conversion of adsorbed W(CO)6 and adsorbed oxygen into adsorbed W(CO)5 and adsorbed CO2 on W(110) by optB88-vdW//rev-vdW-DF2 (remark: the same calculation in rev-vdW-DF2 missed its lab check; a lower minimum lies just before the saddle; DFT didn't follow the whole path) -> activation energy relative to the separately adsorbed reactants 0.02 eV
clean Cu(111) surface, I atom (bonded to Zr, and to Cu of the surface; one of 2 alike) of intact adsorbed ZrI4, coverage 1.14 per nm² by r²SCAN ΔSCF on r²SCAN+rVV10 geometries (remark: not checked against measurements) -> I 3d5/2 core-level shift (CLS) from I bound to Zr in gas-phase ZrI4 after conversion to the vacuum scale by adding the adsorbate-free surface's work function -1.74 eV, initial-state contribution to the I 3d5/2 core-level shift relative to I bonded to Zr in gas-phase ZrI4, with the work function of the adsorbate-free surface added 0.46 eV, I 3d5/2 core-level shift minus its initial-state part, both relative to I bonded to Zr in gas-phase ZrI4 and with the adsorbate-free surface work function added -2.20 eV